[SG4] trigonal CoCu3Al6 intermetallic (space group P3m1, #156), uniaxial strain ∥ [1-100]: -1.5%: electronic DOS in a window of about ±0.2 eV centered on the Fermi energy = 0.195 states/eV per atom
[HISS] CoIn6 (space group P4/mmm), -2% uniaxial strain along [100]: electronic DOS in a window of about ±0.2 eV centered on the Fermi energy = 0.453 states/eV per atom, strain energy per atom = 1.755 meV per atom, longitudinal stress in uniaxial tension (+) or compression (−) = -0.909 GPa
[r2SCAN] orthorhombic La2NiCu intermetallic (space group Amm2, #38): electronic DOS in a window of about ±0.2 eV centered on the Fermi energy = 0.937 states/eV per atom, avg. Fermi velocity vF = 3.331 10⁵ m/s
[r2SCAN] monoclinic BaSrSn4 intermetallic (space group P2/m, #10): electronic DOS in a window of about ±0.2 eV centered on the Fermi energy = 0.055 states/eV per atom
[r2SCAN] tetragonal V3Ru2 intermetallic (space group P4/mmm, #123), under biaxial strain of +2% in the (110) plane: electronic DOS in a window of about ±0.2 eV centered on the Fermi energy = 1.107 states/eV per atom, average in-plane stress (tensile positive) = 7.117 GPa
[LDA] rhombohedral potassium ruthenium oxide (KRuO3) (space group R-3, #148) (remark: doubtful: the average over energy may be far from the value at the Fermi level itself, and can even change the other way): electronic DOS in a window of about ±0.2 eV centered on the Fermi energy = 0.492 states/eV per atom
[HSE06] tetragonal BaRhIrSn2 intermetallic (space group I-4m2, #119), under biaxial strain of -1.2% in the (100) plane: electronic DOS in a window of about ±0.2 eV centered on the Fermi energy = 0.267 states/eV per atom, strain energy per atom = 2.782 meV per atom, average in-plane stress (tensile positive) = -1.573 GPa
[GAM] tetragonal cobalt nickel antimonide (CoNi6Sb) (space group P4/mmm, #123), under biaxial strain of +1% in the (110) plane, other dimensions fixed: electronic DOS in a window of about ±0.2 eV centered on the Fermi energy = 1.308 states/eV per atom, spin polarization ratio near the Fermi energy = -75.00 %, largest local magnetic moment (spin contribution) = 2.070 Bohr magnetons
[r2SCAN] trigonal TiTa3C2Ge2 (space group P3m1, #156): electronic DOS in a window of about ±0.2 eV centered on the Fermi energy = 0.424 states/eV per atom, polycrystalline shear modulus in the Voigt-Reuss-Hill approximation = 94.45 GPa, Hill-averaged Young's modulus = 245.6 GPa, second-order elastic constant C11 = 279.3 GPa, second-order elastic constant C12 = 158.6 GPa, second-order elastic constant C13 = 164.8 GPa
[PBEsol] trigonal hafnium zirconium lead arsenide (HfZr3Pb2As2) (space group P3m1, #156): electronic DOS in a window of about ±0.2 eV centered on the Fermi energy = 0.741 states/eV per atom
[SOGGA] orthorhombic copper germanium telluride (Cu2GeTe3) (space group Immm, #71): electronic DOS in a window of about ±0.2 eV centered on the Fermi energy = 0.461 states/eV per atom
[PBEsol] orthorhombic Zr5Tl intermetallic (space group Cmmm, #65), under biaxial strain of +2.4% in the (010) plane, other dimensions fixed: electronic DOS in a window of about ±0.2 eV centered on the Fermi energy = 1.212 states/eV per atom, strain energy per atom = 15.10 meV per atom, average in-plane stress (tensile positive) = 4.728 GPa